Computed values

We ran r2SCAN on Na2C3O7 (space group C2) and found that its density is 2.27 g/cm³, its energy above competing phases is 55 meV/atom and its cohesive energy is 5.32 eV/atom.
We ran rev-vdW-DF2 on PbLuAuSe3 (space group P-1) and found that its energy of formation is -0.89 eV per atom.
We ran HSE06 on Be5Si5C6N2 (space group P3m1) and found that its calculated band gap is 0.46 eV.
We ran r2SCAN+rVV10 on TaMoSe4 (space group Pm) and found that its density is 7.72 g/cm³, its energy above competing phases is 13 meV/atom, its cohesive energy is 5.03 eV/atom and its states at Fermi level is 0.45 per eV per atom.
When Ag2CuZrF8 (space group P-1) is calculated with r2SCAN, the net moment is 0.00 μB per atom.
We ran r2SCAN on BaCrSe3 (space group P6_3/mmc) and found that its net moment is 0.00 μB per atom.
When the (110) surface of Ti3Zn (space group Pm-3m) is calculated with r2SCAN, the surface energy is 2.20 J/m².
We ran HSE06 on NiVO3 (space group P-1) and found that its calculated band gap is 2.68 eV.
When CuFe2O2F4 (space group P2_1/c) is calculated with r2SCAN+rVV10, the lead of parallel spins over the best other order is -127 meV per magnetic atom.
When CoRuI5 (space group C2/m) is calculated with r2SCAN+U+rVV10, the volume is 32.0 Å³ per atom.
We ran r2SCAN+U on NaCrPO4 (space group Fdd2) and found that its net moment is 0.00 μB per atom.
When MnV2O7 (space group P2_1/m) is calculated with r2SCAN+U, the volume is 11.4 Å³ per atom.
When (PCl3)(P4O9) (space group R3) is calculated with r2SCAN+D4, the net moment is 0.00 μB per atom.
We ran r2SCAN on MgAuAs (space group P6_3mc) and found that its density is 8.40 g/cm³, its energy above competing phases is 103 meV/atom, its cohesive energy is 3.05 eV/atom and its states at Fermi level is 0.13 per eV per atom.
We ran r2SCAN+rVV10 on Cs2Mo3As3 (space group P-6m2) and found that its net moment is 0.00 μB per atom.
We ran r2SCAN on Na4Ni3InO8 (space group C2/m) and found that its volume is 10.4 Å³ per atom.
When IrF3 (space group R-3c) is calculated with r2SCAN, the density is 8.56 g/cm³, the energy above competing phases is -52 meV/atom and the cohesive energy is 3.97 eV/atom.
When CaCu2S2 (space group I4_1/amd) is calculated with HSE06, the calculated band gap is 2.80 eV.
We ran r2SCAN on Co2Al2Si (space group P-4c2) and found that its density is 5.36 g/cm³, its energy above competing phases is 177 meV/atom, its cohesive energy is 4.56 eV/atom and its states at Fermi level is 0.27 per eV per atom.
When RbMnO2 (space group Cmcm) is calculated with r2SCAN+rVV10, the energy of formation is -1.95 eV per atom.
When In2HfI6 (space group P2_1/c) is calculated with LDA, the volume is 35.6 Å³ per atom.
We ran r2SCAN+D3 on calomel (HgCl) and found that its net moment is 0.00 μB per atom.
We ran r2SCAN+rVV10 on CaPdF6 (space group R-3m) and found that its net moment is 0.00 μB per atom.
We ran r2SCAN on CsLuO2 (space group R-3m) and found that its density is 7.92 g/cm³ and its energy above competing phases is -7 meV/atom. Experiment gives CsLuO2 (phase not stated) a density of 7.8 g/cm³.
We ran r2SCAN+U on SnV2TcO8 (space group C2/m) and found that its net moment is 0.42 μB per atom.
We ran r2SCAN on NaBa2ZrN3 (space group P4/nmm) and found that its energy of formation is -0.91 eV per atom.
When RbMnScSe3 (space group Cmcm) is calculated with r2SCAN+rVV10, the energy of formation is -1.57 eV per atom.
When TlTaN2 (space group R-3m) is calculated with HSE06+D3, the energy of formation is -0.49 eV per atom.
When Ba3BiFe2O9 (space group Pnnm) is calculated with r2SCAN+U, the density is 6.87 g/cm³ and the states at Fermi level is 0.13 per eV per atom.
We ran r2SCAN+U on GdCdAlTiO6 (space group P-1) and found that its largest atomic moment is 6.88 μB, its magnetisation is 0.00 T and its lead of parallel spins over the best other order is -1 meV per magnetic atom.
When CaFe2Ge2 (space group C2/m) is calculated with r2SCAN, the bulk modulus is 81 GPa.
When YGaAl (space group Pnma) is calculated with r2SCAN, the calculated band gap is 0.00 eV.